According to RPBE on r2SCAN geometries, tantalum vacancy migration in tantalum disilicide [P6_222] (self-diffusion, μ limits set by elemental reference phases or by vacancy formation energy reaching zero, no competing compounds included) (remark: the same calculation in r2SCAN missed its lab check; diffusion in real samples may be far faster) has an activation energy of diffusion with equilibrium vacancies (Ta-rich) of 8.28 eV and an activation energy of diffusion with equilibrium vacancies (Si-rich) of 6.95 eV.
According to PBEsol on r2SCAN geometries, vacancy-mediated migration of molybdenum in tungsten disilicide [I4/mmm] (W sublattice, paired with V_W, rich limits at the elemental references or the onset of spontaneous vacancy formation, other compounds not considered) (remark: the same calculation in r2SCAN missed its lab check; may not be converged with the cell's size; a structure wasn't relaxed in its final electronic state; an upper bound; diffusion in real samples may be far faster) has an activation energy of diffusion with equilibrium vacancies (W-rich) of 10.13 eV and an activation energy of diffusion with equilibrium vacancies (Si-rich) of 8.79 eV.
According to r²SCAN, vacancy-mediated migration of copper in titanium diboride [P6/mmm] (Ti sublattice, paired with V_Ti, rich limits at the elemental references or the onset of spontaneous vacancy formation, other compounds not considered) (remark: this method missed its lab check; may not be converged with the cell's size; an upper bound; diffusion in real samples may be far faster) has an activation energy of diffusion with equilibrium vacancies (Ti-rich) of 10.04 eV and an activation energy of diffusion with equilibrium vacancies (B-rich) of 6.68 eV.
According to PBEsol on r2SCAN geometries, vacancy-mediated migration of molybdenum in copper dialuminide [I4/mcm] (Al sublattice, paired with V_Al, rich limits at the elemental references or the onset of spontaneous vacancy formation, other compounds not considered) (remark: the same calculation in r2SCAN missed its lab check; diffusion in real samples may be far faster) has an activation energy of diffusion with equilibrium vacancies (Cu-rich) of 2.08 eV and an activation energy of diffusion with equilibrium vacancies (Al-rich) of 2.34 eV.
At the RPBE on r2SCAN geometries level, vacancy-mediated migration of tantalum in nickel monoaluminide [Pm-3m] (Ni sublattice, paired with V_Ni, rich limits at the elemental references or the onset of spontaneous vacancy formation, other compounds not considered) (remark: the same calculation in r2SCAN missed its lab check; an upper bound; diffusion in real samples may be far faster) shows an activation energy of diffusion with equilibrium vacancies (Ni-rich) of 3.28 eV and an activation energy of diffusion with equilibrium vacancies (Al-rich) of 2.24 eV.
According to r²SCAN, vacancy-mediated migration of nickel in scandium trialuminide [Pm-3m] (Al sublattice, paired with V_Al, rich limits at the elemental references or the onset of spontaneous vacancy formation, other compounds not considered) (remark: this method missed its lab check; diffusion in real samples may be far faster) has an activation energy of diffusion with equilibrium vacancies (Al-rich) of 2.82 eV and an activation energy of diffusion with equilibrium vacancies (Sc-rich) of 2.17 eV.
According to r²SCAN, Cu migration by the vacancy mechanism in TiN [Fm-3m] (on Ti's site, paired with a vacancy of Ti, rich limits set by the pure elements or spontaneous vacancies, ignoring other compounds) (remark: this method missed its lab check; diffusion in real samples may be far faster) has an activation energy of diffusion with equilibrium vacancies (Ti-rich) of 5.16 eV and an activation energy of diffusion with equilibrium vacancies (N-rich) of 2.94 eV.
According to r²SCAN, vacancy-mediated migration of titanium in rhenium [P6_3/mmc] (occupying the Re lattice site, associated with a missing Re atom) (remark: this method missed its lab check on differences between solutes) has an activation energy of diffusion with equilibrium vacancies of 4.61 eV and an activation energy of diffusion at a fixed vacancy concentration of 1.36 eV.
At the RPBE on r2SCAN geometries level, Mo migration by the vacancy mechanism in RuTi [Pm-3m] (on Ru's site, paired with a vacancy of Ru, rich limits set by the pure elements or spontaneous vacancies, ignoring other compounds) (remark: the same calculation in r2SCAN missed its lab check; an upper bound; diffusion in real samples may be far faster) shows an activation energy of diffusion with equilibrium vacancies (Ru-rich) of 6.51 eV and an activation energy of diffusion with equilibrium vacancies (Ti-rich) of 5.03 eV.
At the PBEsol on r2SCAN geometries level, vacancy-mediated migration of tungsten in osmium [P6_3/mmc] (occupying the Os lattice site, associated with a missing Os atom) (remark: the same calculation in r2SCAN missed its lab check on differences between solutes) shows an activation energy of diffusion with equilibrium vacancies of 6.74 eV and an activation energy of diffusion at a fixed vacancy concentration of 3.26 eV.
At the r²SCAN level, vacancy-mediated migration of silver in cobalt disilicide [Fm-3m] (Si sublattice, paired with V_Si, rich limits at the elemental references or the onset of spontaneous vacancy formation, other compounds not considered) (remark: this method missed its lab check; a structure wasn't relaxed in its final electronic state; an upper bound; diffusion in real samples may be far faster) shows an activation energy of diffusion with equilibrium vacancies (Co-rich) of 2.55 eV and an activation energy of diffusion with equilibrium vacancies (Si-rich) of 3.16 eV.
At the RPBE on r2SCAN geometries level, vacancy-mediated migration of silver in ruthenium aluminide [Pm-3m] (Ru sublattice, paired with V_Ru, rich limits at the elemental references or the onset of spontaneous vacancy formation, other compounds not considered) (remark: the same calculation in r2SCAN missed its lab check; an upper bound; diffusion in real samples may be far faster) shows an activation energy of diffusion with equilibrium vacancies (Ru-rich) of 3.65 eV and an activation energy of diffusion with equilibrium vacancies (Al-rich) of 2.38 eV.